Crystal; Symmetry; System; Method; Remark; net unpaired spin inside the atomic Voronoi polyhedron [electrons]; s-projected spin magnetization within the atom's PAW sphere [electrons]; Integrated p spin density inside the atomic PAW sphere [electrons]; d contribution to the site's PAW-sphere spin magnetisation [electrons]
monoclinic IGZO; #10; Co_Ga defect, Ga and Zn ordered in rows, charge +1, spin 3/2, about Cs symmetry, nucleus: Ga with 5 O at 1.86 to 2.14 Å, 3.32 Å from the atom with the most spin, mean of 2 alike; HSE06; the ground state is unsure; 0.005; 0.001; 0.003; 0.003